Relaxed structures from a DFT study of C on Ge's site next to S on Ge's site in Ge (Fd-3m)

They can include metastable forms and reference structures, such as a clean host or a free molecule. Learned potentials proposed many of the starting structures, and made any amorphous part.

A periodic cell (CGe214S), relaxed in HSE06:
216
Lattice="-16.9712 0.0001 0 -0.0001 16.9732 0 0 0 -16.9735" pbc="T T T"
Ge -16.257 0.722 -16.275
Ge -10.602 0.713 -16.265
Ge -4.94 0.701 -16.254
Ge -7.779 3.535 -16.256
Ge -13.438 3.558 -16.263
Ge -10.613 6.375 -16.254
Ge -4.942 6.373 -16.26
Ge -13.431 9.215 -16.271
Ge -2.117 9.198 -16.26
Ge -10.592 12.029 -16.275
Ge -16.237 12.05 -16.271
Ge -7.757 14.849 -16.263
Ge -13.427 14.861 -16.275
Ge -2.1 14.856 -16.271
Ge -2.115 3.562 -16.244
Ge -16.276 6.442 -16.197
Ge -7.753 9.2 -16.244
Ge -4.873 12.011 -16.197
Ge -12.017 2.14 -14.855
Ge -12.034 7.795 -14.851
Ge -14.847 10.621 -14.854
Ge -12.001 13.45 -14.864
Ge -0.694 13.44 -14.854
Ge -14.837 16.287 -14.864
Ge -9.175 16.271 -14.855
Ge -3.52 16.253 -14.851
Ge -6.354 2.124 -14.847
Ge -0.704 2.126 -14.85
Ge -14.856 4.978 -14.845
Ge -9.191 4.961 -14.847
Ge -3.529 4.989 -14.819
Ge -6.326 7.786 -14.819
Ge -9.188 10.611 -14.85
Ge -6.337 13.431 -14.845
Ge -0.687 7.919 -14.749
Ge -3.396 10.628 -14.749
Ge -13.43 12.05 -13.465
Ge -16.237 14.857 -13.465
Ge -13.426 0.722 -13.444
Ge -7.753 0.694 -13.43
Ge -2.112 0.701 -13.437
Ge -16.261 3.543 -13.44
Ge -4.941 3.542 -13.43
Ge -10.62 3.562 -13.43
Ge -13.505 6.442 -13.426
Ge -7.773 6.374 -13.43
Ge -2.09 6.417 -13.4
Ge -10.613 9.204 -13.437
Ge -4.898 9.226 -13.4
Ge -7.771 12.026 -13.44
Ge -4.873 14.783 -13.426
Ge -10.592 14.861 -13.444
Ge -16.405 9.534 -13.296
Ge -1.781 11.882 -13.296
C -0.361 10.954 -12.369
Ge -14.852 2.126 -12.026
Ge -9.193 2.121 -12.028
Ge -3.532 2.113 -12.025
Ge -6.378 4.936 -12.021
Ge -0.711 4.946 -12.019
Ge -12.062 4.996 -12.031
Ge -9.201 7.783 -12.025
Ge -14.953 7.919 -12.043
Ge -12.036 10.622 -12.036
Ge -6.369 10.604 -12.019
Ge -3.396 13.334 -12.043
Ge -14.847 13.44 -12.036
Ge -9.188 13.435 -12.026
Ge -6.319 16.225 -12.031
Ge -12.014 16.273 -12.034
Ge -0.694 16.251 -12.036
Ge -3.59 7.725 -11.938
Ge -16.405 11.882 -10.949
Ge -16.264 0.701 -10.618
Ge -10.606 0.708 -10.613
Ge -4.946 0.698 -10.61
Ge -7.788 3.526 -10.6
Ge -2.123 3.526 -10.606
Ge -13.458 3.562 -10.615
Ge -16.301 6.417 -10.64
Ge -10.616 6.368 -10.61
Ge -13.441 9.198 -10.612
Ge -7.788 9.192 -10.606
Ge -10.613 12.023 -10.618
Ge -4.898 11.985 -10.64
Ge -7.753 14.829 -10.615
Ge -2.117 14.846 -10.612
Ge -13.431 14.856 -10.63
Ge -4.999 6.315 -10.541
S -2.257 9.058 -10.472
Ge -14.953 10.628 -9.334
Ge -0.687 13.334 -9.334
Ge -12.039 2.126 -9.204
Ge -6.376 2.1 -9.195
Ge -0.705 2.113 -9.197
Ge -9.215 4.939 -9.195
Ge -3.558 4.899 -9.171
Ge -14.883 4.989 -9.2
Ge -12.026 7.786 -9.201
Ge -6.415 7.757 -9.171
Ge -9.201 10.61 -9.197
Ge -12.034 13.436 -9.21
Ge -6.326 13.404 -9.2
Ge -9.188 16.248 -9.204
Ge -14.851 16.253 -9.21
Ge -3.529 16.261 -9.201
Ge -0.791 7.724 -9.139
Ge -3.591 10.524 -9.139
Ge -13.505 12.011 -7.857
Ge -16.276 14.783 -7.857
Ge -13.447 0.701 -7.79
Ge -7.787 0.689 -7.778
Ge -2.12 0.698 -7.783
Ge -16.271 3.542 -7.788
Ge -10.625 3.527 -7.778
Ge -4.972 3.499 -7.758
Ge -7.816 6.343 -7.758
Ge -13.442 6.373 -7.787
Ge -16.302 9.226 -7.831
Ge -10.616 9.196 -7.783
Ge -7.773 12.015 -7.788
Ge -2.09 11.985 -7.831
Ge -10.613 14.84 -7.79
Ge -4.942 14.845 -7.787
Ge -2.189 6.315 -7.73
Ge -4.999 9.127 -7.73
Ge -14.854 2.124 -6.375
Ge -9.199 2.115 -6.366
Ge -3.535 2.1 -6.354
Ge -6.376 4.939 -6.353
Ge -0.709 4.936 -6.351
Ge -12.035 4.951 -6.365
Ge -14.883 7.786 -6.403
Ge -9.215 7.78 -6.354
Ge -12.062 10.617 -6.41
Ge -6.378 10.607 -6.351
Ge -0.711 10.604 -6.361
Ge -14.856 13.431 -6.392
Ge -9.191 13.433 -6.375
Ge -3.53 13.404 -6.403
Ge -0.699 16.225 -6.41
Ge -12.021 16.267 -6.378
Ge -6.364 16.252 -6.365
Ge -3.558 7.757 -6.314
Ge -16.271 0.694 -4.976
Ge -10.611 0.703 -4.952
Ge -16.272 6.374 -4.956
Ge -13.458 9.2 -4.976
Ge -16.261 12.026 -4.958
Ge -10.621 12.016 -4.976
Ge -4.941 12.015 -4.956
Ge -13.438 14.849 -4.972
Ge -2.115 14.829 -4.976
Ge -4.951 0.689 -4.941
Ge -13.446 3.535 -4.95
Ge -7.788 3.526 -4.941
Ge -2.13 3.526 -4.94
Ge -4.972 6.343 -4.913
Ge -10.625 6.363 -4.941
Ge -7.788 9.185 -4.941
Ge -2.123 9.192 -4.941
Ge -7.779 14.841 -4.95
Ge -12.017 13.441 -3.554
Ge -14.846 16.271 -3.554
Ge -12.022 2.125 -3.539
Ge -6.363 2.115 -3.53
Ge -0.702 2.121 -3.536
Ge -3.535 4.939 -3.514
Ge -14.854 4.961 -3.538
Ge -9.199 4.952 -3.53
Ge -12.039 7.79 -3.54
Ge -6.376 7.78 -3.514
Ge -0.705 7.783 -3.528
Ge -14.852 10.611 -3.54
Ge -9.193 10.614 -3.536
Ge -3.532 10.61 -3.528
Ge -6.354 13.433 -3.538
Ge -0.704 13.435 -3.54
Ge -3.525 16.248 -3.54
Ge -9.19 16.265 -3.539
Ge -13.437 0.713 -2.127
Ge -7.777 0.703 -2.117
Ge -2.116 0.708 -2.123
Ge -10.611 3.538 -2.117
Ge -4.952 3.527 -2.104
Ge -16.271 3.562 -2.108
Ge -13.447 6.375 -2.116
Ge -7.787 6.363 -2.104
Ge -2.12 6.368 -2.112
Ge -16.264 9.204 -2.116
Ge -10.606 9.199 -2.123
Ge -4.947 9.196 -2.112
Ge -13.427 12.029 -2.136
Ge -7.753 12.016 -2.108
Ge -2.112 12.023 -2.116
Ge -4.94 14.84 -2.116
Ge -16.257 14.861 -2.136
Ge -10.602 14.85 -2.127
Ge -14.846 2.14 -0.712
Ge -9.19 2.124 -0.706
Ge -3.525 2.126 -0.689
Ge -12.021 4.964 -0.708
Ge -6.364 4.951 -0.693
Ge -0.699 4.996 -0.666
Ge -14.851 7.795 -0.694
Ge -9.188 7.79 -0.689
Ge -3.529 7.786 -0.702
Ge -12.014 10.62 -0.714
Ge -6.319 10.616 -0.666
Ge -0.694 10.622 -0.693
Ge -14.837 13.45 -0.728
Ge -9.175 13.441 -0.712
Ge -3.52 13.436 -0.694
Ge -12.015 16.273 -0.714
Ge -6.351 16.266 -0.708
Ge -0.696 16.273 -0.714

A periodic cell (CGe214S, charge +1, net moment 1 μB), relaxed in HSE06:
216
Lattice="-16.9712 0.0001 0 -0.0001 16.9732 0 0 0 -16.9735" pbc="T T T"
Ge -1.827 9.306 -16.378
Ge -16.377 11.727 -16.379
Ge -16.261 0.704 -16.262
Ge -10.619 0.682 -16.273
Ge -4.942 0.701 -16.273
Ge -13.425 3.519 -16.261
Ge -7.754 3.548 -16.273
Ge -2.115 3.537 -16.264
Ge -10.591 6.354 -16.261
Ge -4.884 6.429 -16.275
Ge -7.776 9.19 -16.262
Ge -10.608 12.016 -16.264
Ge -4.905 11.99 -16.303
Ge -13.5 14.785 -16.275
Ge -7.773 14.843 -16.273
Ge -2.089 14.805 -16.303
Ge -16.237 6.336 -16.238
Ge -13.407 9.166 -16.238
Ge -6.355 2.119 -14.856
Ge -0.706 2.116 -14.852
Ge -3.524 4.961 -14.857
Ge -6.344 7.786 -14.858
Ge -9.188 10.606 -14.852
Ge -3.409 10.601 -14.935
Ge -0.7 13.31 -14.935
Ge -12.033 13.425 -14.857
Ge -6.328 13.432 -14.881
Ge -14.857 16.245 -14.858
Ge -3.531 16.229 -14.881
Ge -9.191 16.256 -14.856
Ge -12.015 2.104 -14.848
Ge -14.83 4.921 -14.831
Ge -9.176 4.943 -14.848
Ge -11.992 7.759 -14.831
Ge -0.663 7.768 -14.84
Ge -14.839 10.563 -14.84
Ge -2.118 0.684 -13.458
Ge -4.884 9.203 -13.501
Ge -7.756 12.019 -13.458
Ge -16.274 14.784 -13.501
Ge -13.438 0.689 -13.439
Ge -7.78 0.708 -13.447
Ge -16.26 3.519 -13.426
Ge -10.601 3.53 -13.438
Ge -4.943 3.543 -13.448
Ge -13.424 6.353 -13.425
Ge -7.761 6.367 -13.439
Ge -2.111 6.369 -13.441
Ge -16.237 9.166 -13.408
Ge -10.591 9.189 -13.426
Ge -13.441 12.012 -13.441
Ge -2.118 12.018 -13.429
Ge -10.614 14.844 -13.448
Ge -4.944 14.845 -13.442
Ge -6.324 10.604 -12.061
Ge -0.704 16.225 -12.061
Ge -14.847 2.104 -12.016
Ge -9.19 2.118 -12.023
Ge -3.529 2.119 -12.041
Ge -12.012 4.941 -12.013
Ge -6.355 4.95 -12.022
Ge -0.696 4.952 -12.024
Ge -14.83 7.759 -11.993
Ge -9.176 7.776 -12.016
Ge -3.524 7.785 -12.034
Ge -12.024 10.597 -12.024
Ge -0.697 10.597 -12.024
Ge -14.856 13.425 -12.034
Ge -9.19 13.43 -12.041
Ge -3.534 13.435 -12.023
Ge -12.022 16.256 -12.022
Ge -6.365 16.267 -12.035
Ge -16.272 0.683 -10.62
Ge -10.611 0.706 -10.612
Ge -4.953 0.717 -10.625
Ge -13.437 3.53 -10.602
Ge -7.778 3.54 -10.612
Ge -2.12 3.541 -10.613
Ge -16.26 6.354 -10.591
Ge -10.601 6.366 -10.602
Ge -4.943 6.376 -10.615
Ge -13.425 9.189 -10.591
Ge -7.754 9.201 -10.62
Ge -2.115 9.192 -10.609
Ge -16.263 12.016 -10.609
Ge -10.613 12.02 -10.613
Ge -4.948 12.021 -10.615
Ge -13.447 14.844 -10.615
Ge -2.12 14.849 -10.615
Ge -7.789 14.854 -10.625
Ge -12.022 2.118 -9.19
Ge -6.364 2.128 -9.2
Ge -0.704 2.126 -9.198
Ge -14.847 4.944 -9.176
Ge -9.19 4.951 -9.19
Ge -3.529 4.968 -9.191
Ge -12.015 7.776 -9.176
Ge -6.355 7.784 -9.191
Ge -0.706 7.779 -9.189
Ge -14.851 10.606 -9.188
Ge -9.198 10.604 -9.198
Ge -3.534 10.607 -9.199
Ge -12.04 13.43 -9.191
Ge -6.377 13.438 -9.214
Ge -0.707 13.435 -9.199
Ge -14.855 16.256 -9.191
Ge -9.199 16.265 -9.2
Ge -3.537 16.278 -9.214
Ge -13.446 0.708 -7.78
Ge -7.789 0.717 -7.789
Ge -2.131 0.718 -7.79
Ge -16.272 3.548 -7.754
Ge -10.611 3.54 -7.778
Ge -4.953 3.553 -7.789
Ge -13.438 6.367 -7.761
Ge -7.78 6.374 -7.78
Ge -2.118 6.386 -7.756
Ge -16.261 9.19 -7.776
Ge -10.619 9.201 -7.754
Ge -4.942 9.201 -7.773
Ge -13.457 12.019 -7.756
Ge -7.79 12.032 -7.79
Ge -2.125 12.025 -7.788
Ge -16.272 14.843 -7.773
Ge -10.624 14.854 -7.789
Ge -4.973 14.873 -7.815
Ge -14.855 2.119 -6.355
Ge -9.199 2.128 -6.364
Ge -3.537 2.142 -6.377
Ge -12.022 4.95 -6.355
Ge -6.365 4.963 -6.365
Ge -9.191 7.784 -6.355
Ge -6.378 10.609 -6.378
Ge -0.71 10.611 -6.373
Ge -9.214 13.438 -6.377
Ge -3.558 13.459 -6.415
Ge -12.035 16.267 -6.365
Ge -6.377 16.278 -6.377
Ge -0.708 16.279 -6.378
Ge -0.704 4.989 -6.324
Ge -14.857 7.786 -6.344
Ge -3.531 7.809 -6.328
Ge -12.06 10.604 -6.324
Ge -14.88 13.432 -6.328
Ge -10.624 0.717 -4.953
Ge -4.972 0.743 -4.972
Ge -7.788 3.553 -4.953
Ge -4.997 12.089 -4.997
Ge -7.815 14.873 -4.972
Ge -2.189 14.898 -4.997
Ge -16.272 0.701 -4.942
Ge -13.447 3.543 -4.943
Ge -2.12 3.543 -4.948
Ge -16.274 6.429 -4.883
Ge -10.614 6.376 -4.943
Ge -4.944 6.37 -4.944
Ge -13.5 9.203 -4.883
Ge -7.773 9.201 -4.942
Ge -2.089 9.231 -4.904
Ge -16.302 11.99 -4.904
Ge -10.614 12.021 -4.948
Ge -13.442 14.845 -4.944
Ge -3.587 10.685 -3.586
Ge -6.415 13.459 -3.558
Ge -0.785 13.488 -3.586
Ge -3.558 16.316 -3.558
Ge -12.04 2.119 -3.528
Ge -6.377 2.142 -3.536
Ge -0.707 2.127 -3.534
Ge -14.856 4.962 -3.523
Ge -9.19 4.968 -3.528
Ge -3.534 4.95 -3.534
Ge -12.033 7.785 -3.524
Ge -6.328 7.809 -3.531
Ge -9.199 10.607 -3.534
Ge -12.022 13.435 -3.533
Ge -14.88 16.23 -3.531
Ge -9.214 16.278 -3.536
Ge -0.7 7.863 -3.409
Ge -14.934 10.601 -3.409
S -2.239 12.14 -2.239
Ge -4.997 14.898 -2.188
Ge -13.457 0.684 -2.117
Ge -7.79 0.718 -2.131
Ge -2.125 0.716 -2.124
Ge -16.263 3.537 -2.115
Ge -10.613 3.541 -2.119
Ge -4.948 3.543 -2.12
Ge -13.44 6.369 -2.111
Ge -7.756 6.386 -2.117
Ge -2.118 6.357 -2.117
Ge -10.608 9.192 -2.115
Ge -4.904 9.231 -2.088
Ge -13.428 12.018 -2.117
Ge -7.788 12.025 -2.124
Ge -16.302 14.806 -2.088
Ge -10.614 14.849 -2.12
Ge -16.377 9.306 -1.826
Ge -3.587 13.488 -0.784
Ge -14.851 2.116 -0.705
Ge -9.198 2.126 -0.703
Ge -3.534 2.127 -0.706
Ge -12.024 4.952 -0.696
Ge -6.324 4.989 -0.703
Ge -0.697 4.952 -0.696
Ge -14.839 7.768 -0.662
Ge -9.188 7.78 -0.705
Ge -3.409 7.863 -0.699
Ge -12.023 10.597 -0.696
Ge -6.373 10.611 -0.709
Ge -14.934 13.31 -0.699
Ge -9.199 13.435 -0.706
Ge -12.06 16.225 -0.703
Ge -6.378 16.28 -0.708
Ge -0.71 16.275 -0.709
C -0.345 10.245 -0.344

A periodic cell (CGe214S, charge +1, net moment 1 μB), relaxed in HSE06:
216
Lattice="-16.9712 0.0001 0 -0.0001 16.9732 0 0 0 -16.9735" pbc="T T T"
Ge -16.261 0.723 -16.276
Ge -10.602 0.712 -16.264
Ge -4.944 0.699 -16.254
Ge -7.781 3.534 -16.256
Ge -13.439 3.553 -16.263
Ge -10.615 6.371 -16.254
Ge -4.945 6.37 -16.26
Ge -13.441 9.203 -16.261
Ge -2.118 9.197 -16.273
Ge -16.238 12.049 -16.294
Ge -10.592 12.026 -16.276
Ge -7.762 14.848 -16.263
Ge -2.112 14.846 -16.261
Ge -13.425 14.862 -16.277
Ge -2.118 3.558 -16.244
Ge -16.274 6.431 -16.201
Ge -7.756 9.197 -16.244
Ge -4.884 12.012 -16.201
Ge -12.016 2.138 -14.854
Ge -0.706 2.125 -14.85
Ge -9.189 10.609 -14.85
Ge -14.84 10.652 -14.862
Ge -0.664 13.447 -14.862
Ge -11.993 13.456 -14.871
Ge -14.831 16.295 -14.871
Ge -9.176 16.272 -14.854
Ge -6.356 2.123 -14.846
Ge -14.857 4.97 -14.844
Ge -9.191 4.959 -14.846
Ge -3.532 4.986 -14.821
Ge -12.034 7.79 -14.845
Ge -6.329 7.783 -14.821
Ge -0.701 7.905 -14.767
Ge -3.41 10.615 -14.767
Ge -6.345 13.429 -14.844
Ge -3.525 16.254 -14.845
Ge -13.408 12.049 -13.464
Ge -16.238 14.879 -13.464
Ge -13.426 0.723 -13.441
Ge -7.755 0.694 -13.429
Ge -2.116 0.705 -13.438
Ge -16.262 3.538 -13.44
Ge -4.943 3.541 -13.429
Ge -10.62 3.56 -13.429
Ge -13.501 6.431 -13.427
Ge -7.773 6.372 -13.429
Ge -2.09 6.41 -13.399
Ge -10.609 9.199 -13.438
Ge -4.905 9.225 -13.399
Ge -7.776 12.025 -13.44
Ge -4.884 14.786 -13.427
Ge -10.592 14.861 -13.441
Ge -16.378 9.488 -13.323
Ge -1.827 11.909 -13.323
C -0.346 10.97 -12.385
Ge -14.84 13.447 -12.067
Ge -14.851 2.126 -12.024
Ge -9.198 2.116 -12.026
Ge -3.535 2.115 -12.023
Ge -6.379 4.936 -12.021
Ge -0.711 4.941 -12.019
Ge -12.061 4.99 -12.026
Ge -9.2 7.78 -12.023
Ge -14.935 7.905 -12.029
Ge -12.024 10.618 -12.033
Ge -6.374 10.604 -12.019
Ge -9.189 13.436 -12.024
Ge -3.41 13.352 -12.029
Ge -6.325 16.227 -12.026
Ge -12.024 16.263 -12.033
Ge -0.697 16.263 -12.033
Ge -3.587 7.728 -11.944
Ge -16.378 11.909 -10.903
Ge -16.264 0.705 -10.614
Ge -10.613 0.701 -10.61
Ge -4.949 0.699 -10.609
Ge -7.791 3.524 -10.598
Ge -2.125 3.526 -10.605
Ge -13.457 3.558 -10.611
Ge -16.303 6.41 -10.64
Ge -10.615 6.366 -10.609
Ge -13.429 9.197 -10.612
Ge -7.789 9.19 -10.605
Ge -10.609 12.023 -10.614
Ge -4.905 11.984 -10.64
Ge -13.441 14.846 -10.618
Ge -7.756 14.83 -10.611
Ge -2.118 14.858 -10.612
Ge -4.998 6.317 -10.541
S -2.24 9.075 -10.49
Ge -14.935 10.615 -9.32
Ge -0.701 13.352 -9.32
Ge -12.041 2.123 -9.2
Ge -6.377 2.1 -9.192
Ge -0.707 2.115 -9.195
Ge -9.215 4.937 -9.192
Ge -3.559 4.899 -9.171
Ge -14.881 4.986 -9.198
Ge -12.023 7.78 -9.195
Ge -6.416 7.756 -9.171
Ge -9.2 10.608 -9.195
Ge -12.034 13.43 -9.205
Ge -6.329 13.406 -9.198
Ge -9.191 16.247 -9.2
Ge -14.857 16.254 -9.205
Ge -3.535 16.265 -9.195
Ge -0.786 7.728 -9.142
Ge -3.587 10.529 -9.142
Ge -13.448 0.699 -7.786
Ge -7.789 0.689 -7.776
Ge -2.121 0.699 -7.781
Ge -16.273 3.541 -7.787
Ge -10.625 3.525 -7.776
Ge -4.973 3.499 -7.756
Ge -7.815 6.342 -7.756
Ge -13.442 6.37 -7.785
Ge -16.303 9.226 -7.824
Ge -10.615 9.194 -7.781
Ge -13.501 12.013 -7.845
Ge -7.773 12.014 -7.787
Ge -2.09 11.984 -7.825
Ge -16.274 14.786 -7.845
Ge -10.615 14.84 -7.786
Ge -4.945 14.845 -7.785
Ge -2.19 6.317 -7.732
Ge -4.998 9.126 -7.732
Ge -14.856 2.123 -6.374
Ge -9.2 2.114 -6.364
Ge -3.538 2.1 -6.352
Ge -12.035 4.949 -6.363
Ge -6.377 4.937 -6.352
Ge -0.709 4.936 -6.35
Ge -14.881 7.783 -6.4
Ge -9.215 7.778 -6.352
Ge -12.061 10.611 -6.405
Ge -6.379 10.606 -6.35
Ge -0.711 10.604 -6.355
Ge -14.858 13.43 -6.385
Ge -9.191 13.431 -6.374
Ge -3.532 13.406 -6.4
Ge -0.704 16.227 -6.405
Ge -12.022 16.265 -6.374
Ge -6.366 16.252 -6.363
Ge -3.559 7.756 -6.314
Ge -16.272 0.694 -4.974
Ge -10.612 0.702 -4.951
Ge -16.273 6.372 -4.956
Ge -13.457 9.197 -4.973
Ge -16.262 12.025 -4.953
Ge -10.62 12.014 -4.974
Ge -4.943 12.014 -4.956
Ge -13.439 14.848 -4.967
Ge -2.119 14.83 -4.973
Ge -4.954 0.689 -4.94
Ge -13.446 3.534 -4.949
Ge -7.789 3.525 -4.94
Ge -2.132 3.524 -4.938
Ge -4.973 6.342 -4.914
Ge -10.625 6.361 -4.94
Ge -7.791 9.183 -4.938
Ge -2.125 9.19 -4.94
Ge -7.781 14.841 -4.949
Ge -12.016 13.439 -3.553
Ge -14.848 16.272 -3.553
Ge -12.023 2.124 -3.538
Ge -6.365 2.114 -3.529
Ge -0.705 2.116 -3.531
Ge -9.2 4.95 -3.529
Ge -3.538 4.937 -3.514
Ge -14.856 4.959 -3.538
Ge -12.041 7.786 -3.538
Ge -6.377 7.778 -3.514
Ge -0.707 7.78 -3.529
Ge -14.851 10.609 -3.54
Ge -9.198 10.611 -3.531
Ge -3.535 10.608 -3.529
Ge -6.356 13.431 -3.538
Ge -0.706 13.436 -3.54
Ge -3.529 16.247 -3.538
Ge -9.191 16.264 -3.538
Ge -13.438 0.712 -2.127
Ge -7.779 0.702 -2.117
Ge -2.12 0.701 -2.115
Ge -10.612 3.536 -2.117
Ge -4.954 3.525 -2.104
Ge -16.272 3.559 -2.109
Ge -13.448 6.371 -2.114
Ge -7.789 6.361 -2.104
Ge -2.121 6.366 -2.114
Ge -16.264 9.199 -2.12
Ge -10.613 9.195 -2.115
Ge -4.949 9.194 -2.114
Ge -13.426 12.026 -2.137
Ge -7.755 12.014 -2.109
Ge -2.116 12.023 -2.12
Ge -10.602 14.85 -2.127
Ge -4.944 14.84 -2.114
Ge -16.261 14.861 -2.137
Ge -14.848 2.138 -0.713
Ge -9.191 2.124 -0.706
Ge -3.529 2.123 -0.688
Ge -6.366 4.949 -0.693
Ge -12.022 4.959 -0.706
Ge -0.704 4.99 -0.668
Ge -14.857 7.79 -0.695
Ge -9.191 7.786 -0.688
Ge -3.535 7.78 -0.706
Ge -12.024 10.618 -0.704
Ge -6.325 10.611 -0.668
Ge -0.697 10.618 -0.705
Ge -9.176 13.439 -0.713
Ge -3.525 13.43 -0.695
Ge -14.831 13.456 -0.736
Ge -12.013 16.274 -0.716
Ge -6.355 16.265 -0.706
Ge -0.697 16.263 -0.704
